crystal; symmetry; system; functional; remark; result
one NO molecule on free-standing monolayer h-BN with a triangular nine-atom hole (six B and three N) whose 9 rim atoms each carry one H; -; in its physisorption well on the way out; RPBE-D3(0) on r²SCAN+rVV10 geometries; -; net spin moment 1 μ_B
Si(OMe)4 adsorbed on α-cristobalite SiO2(101) with 4.9 single silanols per nm²; -; molecular adsorption, coverage 0.61 nm⁻²; ωB97M-V//r²SCAN+rVV10; the same calculation in r2SCAN+rVV10 missed its lab check; ΔE_ads (negative means binding) -1.03 eV
a Si vacancy near the interface of SiO2 on the polar faces of 4H-SiC; -; 3.2 Å into the 4H-SiC from interface 1, the Si face, (0001), of 4H-SiC against SiO2; TASK; "one site in one model; the defect moves or rebonds away from this site; the same calculation in HSE06 missed its lab check"; "trap energy ET − EV for the +2/+1 transition, with EV of 4H-SiC 0.89 eV; trap energy ET − EV for the +1/-1 transition, with EV of 4H-SiC 1.16 eV"
trigonal Ni2Al3; #164; N_i center; PBEsol + defect scattering theory; not checked against measurements; direction-averaged residual resistivity per atomic percent in the dilute limit 26.7 μΩ cm per at.%
Al3Nb; I4/mmm; Nb on Al's site, the 4d Al site, D022 structure; r²SCAN + dilute-defect thermodynamics; not checked against measurements; effective defect formation energy in the stoichiometric compound at low temperature 2.46 eV
free pair of neutral helium and rhodium atoms; -; lowest-energy spin-unrestricted solution found; scalar-relativistic r²SCAN; -; "N↑ − N↓ at 1.3 Å separation 1; N↑ − N↓ at 1.4 Å separation 1; N↑ − N↓ at 1.5 Å separation 1; N↑ − N↓ at 1.6 Å separation 1; N↑ − N↓ at 2 Å separation 3; N↑ − N↓ at 2.2 Å separation 3"
amorphous In-Ga-Zn oxide (In:Ga:Zn = 3:1:1); -; nearest metal to an H on metal at an O vacancy holding one H (charge +1); r²SCAN ΔSCF; "not checked against measurements; a learned potential made the glass; without the cell's charged background, about 0.2 eV higher per unit of positive charge; some sites include a lasting rearrangement of the glass"; "avg. ΔBE(In 3d) (5 In sites, vs. mean In BE of the defect-free film) 0.11 eV; min. ΔBE(In 3d) (5 In sites, vs. mean In BE of the defect-free film) -0.16 eV; shift in In 3d core-electron binding energy (ΔCEBE) from the In average of the film without defects, maximum of 5 indium sites 0.29 eV"
InGaZnO4 in a low-density amorphous state at 5.53 g/cm³; -; "Ga atom (bonded to 4 O; 2.65 Å from the defect) at interstitial H (charge -1; as H on metal; nearest metals Zn at 1.8 Å, In at 1.9 Å, Ga at 2.6 Å, Zn at 2.7 Å and Ga at 3.4 Å)"; LAK on r²SCAN geometries; "such values missed their lab check; a learned potential made the glass; usually not the lowest form at this charge"; ⁷¹Ga quadrupolar coupling constant C_Q -23.1 MHz
aqueous-phase hydrolysis of the In-P linkage by water in the In(OH)2(H2O)-PH2 cluster representing InP; -; hydrolytic cleavage in neat water with 2 additional explicit waters; DLPNO-CCSD(T)/CBS//B3LYP-D4 plus ωB97M-V/SMD solvation; "this method missed its lab check; includes the metal's uptake of water; the metal may hold too few waters"; "relative Gibbs energy of the pre-reactive complex (25 °C, separated reactants as zero) 5.2 kJ/mol; Gibbs free energy change from the isolated reactants to the first transition state, which involves hydrogen transfer, at 25 °C 100.7 kJ/mol; free energy ΔG of the uncleaved intermediate (no group other than water added to the metal) measured from the separate reactants at 25 °C 37.9 kJ/mol; Gibbs free energy of TS2 (In–P bond cleavage) relative to the separated reactants at 25 °C 48.8 kJ/mol; free energy of the product complex with respect to the isolated reactants at 25 °C 45.7 kJ/mol"
added Ru atom in a-In2O3; -; net charge 0, mean of per-cell minimum-energy sites; r²SCAN+rVV10 on r²SCAN geometries; "not checked against measurements; a learned potential made the glass; charge or spin leaves the guest in some cells"; "solution energy with bulk ruthenium as the reference state 0.62 eV; solution energy relative to a free Ru atom -6.05 eV"
MoSi2; I4/mmm; C11b structure, in shear on (110) along [1-11], other stresses relaxed; PBEsol; not checked against measurements; engineering shear strain γm corresponding to the stress maximum 24.5 %
the aqueous half-reaction [Cu(NO3)(H2O)5]⁺ + e⁻ ⇌ [Cu(NO3)(H2O)3] + 2 H2O; -; ligand, in any protonation state: nitrate; ωB97M-V/C-PCM//B3LYP-D4 with no outer waters and a literature proton hydration energy; the same calculation in ωB97M-V/SMD missed its lab check; standard reduction potential on the SHE scale 0.78 V
gas-phase reaction BMe2(OSiH3) → BMe(OSiH3) + Me; -; -; a collision-limit estimate on PBE0-D3(BJ); not checked against measurements; "log₁₀ of the upper-bound high-pressure-limit rate coefficient in s⁻¹ at 200 °C -27.5; log₁₀ of the upper-bound high-pressure-limit rate coefficient in s⁻¹ at 300 °C -19.5; log₁₀ of the upper-bound high-pressure-limit rate coefficient in s⁻¹ at 400 °C -13.9"
model of the native oxide film on cobalt, wurtzite CoO(0001) with bridging OH at a surface density of 5.7 nm⁻²; -; "reaction C6H6N* + H2 → aniline + H* at a full inhibitor layer of aniline (bound by aniline + OH* → C6H6N* + H2O; 3.6 per nm²), 1.40 nm² periodic slab model"; r²SCAN+rVV10; "the reference surface relaxed to a lower form; the surface rearranged as it relaxed"; ZPE correction to the transition-state energy, relative to the separated reactants 0.13 eV
clean (2×1)-reconstructed Si0.75Ge0.25(001) under −1.0% epitaxial strain, matched to Si; -; "reaction PH3(g) → PH2* + H* (dissociative adsorption; PH2 goes to the Si atom and H to the Ge atom) at the two atoms of one dimer (bare Si and bare Ge), 2.36 nm² simulation cell"; RPBE//r²SCAN+rVV10; "r2SCAN+rVV10 missed its lab check on barriers; one random arrangement of the alloy"; "activation energy with respect to the adsorbed reactant 0.87 eV; ΔETS with reactants at infinite separation as reference 0.19 eV; reverse activation barrier Ea(rev) 1.37 eV"
reaction 2 Al3Ti(s) + Al(CH3)2Cl(g) → 1/3 AlCl3(s) + 2 TiC(s) + 20/3 Al(s) + 3 H2(g); -; -; RPBE//rev-vdW-DF2; this method missed its lab check, putting depositions too far uphill; "electronic energy change of the reaction, ΔE 1.24 eV; ΔG at 200 °C with each gas at 1 bar -0.05 eV; ΔG at 300 °C with each gas at 1 bar -0.20 eV; ΔG at 400 °C with each gas at 1 bar -0.37 eV"
amorphous oxide of Ga and Zn in the atomic ratio 5:1; -; Ga atom (bonded to 5 O at 1.89 to 2.13 Å), non-defective cell, melt-quench realization 1; r²SCAN with semicore states; "such values missed their lab check; a learned potential made the glass"; ⁷¹Ga quadrupolar coupling constant C_Q -19.2 MHz
gas-phase reaction Fe(C2H4)(CO)4 → Fe(CO)4 + C2H4; -; -; a collision-limit estimate on ωB97M-V//PBE0-D3(BJ); "not checked against measurements; unsure, as CCSD(T) disagrees; a ground state's spin is unsure"; "log₁₀ of the upper-bound high-pressure-limit rate coefficient in s⁻¹ at 200 °C 7.5; log₁₀ of the upper-bound high-pressure-limit rate coefficient in s⁻¹ at 300 °C 9.6; log₁₀ of the upper-bound high-pressure-limit rate coefficient in s⁻¹ at 400 °C 11.1"
gas-phase ion-pair formation e⁻ + Htriaz → (CH3)2CHNHNNC(CH3)2⁺ + H⁻ + e⁻; -; parent molecule: 1,3-diisopropyltriazene; PBE0-D3(BJ)//ωB97X-D3(BJ); not checked against measurements; reaction threshold energy from thermochemistry at 0 K 8.56 eV
CH2CHCH2O* dissociation to CH2CHCH2* + O* at the (111) surface of rhodium; -; -; optB88-vdW//rev-vdW-DF2; not checked against measurements; reaction energy E_rxn, non-interacting separate adsorbates -0.72 eV
glassy Ga2O3; -; "O atom (bonded to 3 Ga; 3.78 Å from the defect) at interstitial H (charge -1; as H on metal; nearest metals Ga at 1.6 Å, Ga at 2.8 Å, Ga at 2.9 Å, Ga at 3.0 Å and Ga at 3.2 Å)"; LAK on r²SCAN geometries; "such values missed their lab check; a learned potential made the glass; usually not the lowest form at this charge"; oxygen-17 quadrupolar coupling C_Q 6.91 MHz
TaReSi; P-62m; r2SCAN structure; PBEsol; -; ⟨vF⟩ 2.84 ×10⁵ m/s
gaseous GeCl3(OPh); -; name: trichloro(phenoxy)germane; r²SCAN-D4//ωB97X-D3(BJ); not checked against measurements; "VIE 8.88 eV; AIE 8.22 eV; vertical first electron affinity 0.55 eV; AEA 1.98 eV; vertical detachment energy (VDE) of the anion 3.38 eV"
Ru(0001), with a full layer of H in fcc hollows; -; "N atom (in C9H24NO3Si, which has no bond to the surface; bonded to 3 H and C; donating an H bond to O) of reacted (3-aminopropyl)triethoxysilane (turned into C9H24NO3Si (with H from the slab, with no bond to the surface)), coverage 0.63 per nm²"; r²SCAN+rVV10; other products may be lower; "smallest bonded N–H distance 1.02 Å; longest N–H bond length 1.05 Å; N-C bond distance 1.49 Å; H···O distance of the donated hydrogen bond 1.76 Å; vertical distance above the highest heavy atom of the adsorbate-free surface 3.1 Å"
tetragonal SrAg2Ge2; #139; -; RPBE; not checked against measurements; "squared Drude plasma frequency (ħω_p)² along a 20.2 eV²; square of the intraband plasma energy along the c axis 39.4 eV²"
gaseous bis(tert-butylamino)silane (SiH2(NHtBu)2); -; "N atom (bonded to H, C and Si; one of 2 alike), molecule in isolation"; HSE06 ΔSCF on r²SCAN+rVV10 geometries; -; "N 1s binding energy (referenced to the vacuum level, calibrated to one measured line) 403.54 eV; N 1s core-level shift with respect to N bound to 3 H atoms in gaseous NH3 -1.98 eV"
Hf_Mo–V_S complex in free-standing monolayer 2H-MoS2; -; -; HSE06; "the spin is unsure; may be a broken-symmetry spin state; such sites, shapes and spins missed their lab check"; total spin magnetisation (q = +1) 1 μ_B
CuAu-I ordered InGaAs2; P-4m2; vacancy of Ga, In and Ga in alternate (001) planes (the real alloy is mostly random), charge -3, atom: As with 1 Ga at 2.43 Å and 2 In at 2.60 Å, 2.2 Å from the defect; r²SCAN ΔSCF; "such values missed their lab check; one k-point can split like atoms by about 0.3 eV"; "change in arsenic 3d binding energy from its perfect-crystal value -1.17 eV; initial-state contribution to the As 3d core-level shift relative to the perfect crystal -1.12 eV; final-state term of the As 3d CLS (referenced to the defect-free bulk) -0.05 eV"
gas-phase dissociative ionization e⁻ + Fe(C4H6) → Fe⁺ + 1,3-C4H6 + 2 e⁻; -; ligand: butadiene; ωB97M-V//ωB97X-D3(BJ); "not checked against measurements; a ground state's spin is unsure"; reaction threshold energy from thermochemistry at 0 K 8.81 eV
YNi4P2; P42/mnm; r2SCAN structure; PBEsol + Boltzmann transport with a constant mean free path; the same calculation in r2SCAN missed its lab check; "Hall carrier density at 295 K from the absolute value of the average Hall coefficient 1.98 ×10²² cm⁻³; 295 K Hall mobility per nm of MFP 1.91 cm2/V·s"
SF4 adsorbed on β-Si3N4(0001) with 6.0 NH2 and 6.0 NH per nm²; -; coverage 0.67 per nm², intact; r²SCAN+rVV10; not checked against measurements; ΔE_ads (negative means binding) -0.67 eV
gas-phase reaction SbCl2(NMe2) → SbCl2 + NMe2; -; -; a collision-limit estimate on r²SCAN-D4//PBE0-D3(BJ); not checked against measurements; "log₁₀ of the upper-bound high-pressure-limit rate coefficient in s⁻¹ at 200 °C -4.3; log₁₀ of the upper-bound high-pressure-limit rate coefficient in s⁻¹ at 300 °C -0.3; log₁₀ of the upper-bound high-pressure-limit rate coefficient in s⁻¹ at 400 °C 2.6"